DFT results

We ran LDA on In3PAs2 (No. 119) and found that its energy relative to the C2221 order is 1.745 meV/atom.